Q: What does r2SCAN on HSE06 geometries give for the Mn_Ga-Va_N associate in hexagonal gallium nitride (charge +1, spin 2, about Cs symmetry, nucleus: Ga with 4 N at 1.94 to 1.96 Å, 3.13 Å from the atom with the most spin, mean of 2 alike) (remark: the isotropic part lacks core polarization; in a test radical the isotropic part was over 25% off the all-electron value)?
A: The isotropic hf interaction constant a of ⁶⁹Ga is 19.1 MHz and the anisotropic part (A∥ − a_iso)/2 of the ⁶⁹Ga hyperfine interaction is 1.16 MHz.